DFT results

At the HSEsol level, MgCd3Se3Te in Amm2 shows an electron effective mass m* of 0.13 m0. According to DFT-PBEsol, O5Sc2Sr2 in No. 123 has an electron effective mass m* of 0.74 m0. At the M06-SX level, LiRhSnZr in No. 216 shows an electron effective mass m* of 2.10 m0. At the DFT-PBEsol level, In2S3 in No. 167 (+1% uniaxial strain along [11-20], other dimensions held) shows an electron effective mass m* of 0.07 m0.